CH2CHO(ads) → CH2CH(ads) + O(ads) on the Mo(110) surface was studied in rev-vdW-DF2, where its C-O distance in the transition state (breaking bond) equals 1.70 Å, its magnitude of the transition state's imaginary frequency (rigid slab) equals 378 cm-1, its net Bader charge on the adsorbate in the transition state equals -1.43 e and its zero-point correction to the forward barrier equals -0.08 eV.
Within rev-vdW-DF2, CH3O(ads) → CH3(ads) + O(ads) on the Ru(0001) surface is found to have a C-O distance in the transition state (breaking bond) of 1.88 Å, a magnitude of the transition state's imaginary frequency (rigid slab) of 615 cm-1, a net Bader charge on the adsorbate in the transition state of -0.60 e and a zero-point correction to the forward barrier of -0.11 eV.
Within rev-vdW-DF2, CH3CO(ads) → CH3C(ads) + O(ads) on the Ir(211) surface is found to have a C-O distance in the transition state (breaking bond) of 1.87 Å, a magnitude of the transition state's imaginary frequency (rigid slab) of 412 cm-1, a net Bader charge on the adsorbate in the transition state of -0.65 e and a zero-point correction to the forward barrier of -0.06 eV.
the reaction CF3C(O)2CHC(CF3)O* → hfac* + O* on Rh(111) (hfac: hexafluoroacetylacetonate) was studied in rev-vdW-DF2, where its C-O distance in the transition state (breaking bond) equals 1.69 Å, its magnitude of the transition state's imaginary frequency (rigid slab) equals 268 cm-1, its net Bader charge on the adsorbate in the transition state equals -1.52 e and its zero-point correction to the forward barrier equals -0.05 eV.